Calculated properties

We ran evGW0 from PBE on Tl2HgTiSe4 (space group No. 121) and found that its smallest direct gap from eigenvalue self-consistent GW0 is 1.88 eV.
When MgSiH2F8 (space group No. 2) is calculated with evGW0 from r²SCAN, the smallest direct gap from eigenvalue self-consistent GW0 is 14.29 eV.
We ran evGW0 from r²SCAN on Rb5(AsO4)(ClO4)2 (space group R3m) and found that its smallest direct gap from eigenvalue self-consistent GW0 is 6.85 eV.
When RbNa2BO3 (space group No. 59) is calculated with evGW0 from r²SCAN, the smallest direct gap from eigenvalue self-consistent GW0 is 7.14 eV.
When anti-Ruddlesden–Popper Ba4As2O is calculated with evGW0 from r²SCAN, the smallest direct gap from eigenvalue self-consistent GW0 is 1.72 eV.
We ran evGW0 from r²SCAN on CdSiP2 chalcopyrite and found that its smallest direct gap from eigenvalue self-consistent GW0 is 2.24 eV. When it is measured, the smallest direct gap is 2.65 eV (298 K).
We ran evGW0 from r²SCAN on Na2HfS3 (space group No. 12) and found that its smallest direct gap from eigenvalue self-consistent GW0 is 3.96 eV.
When MgH(BH4) (space group No. 19) is calculated with evGW0 from r²SCAN, the smallest direct gap from eigenvalue self-consistent GW0 is 9.63 eV.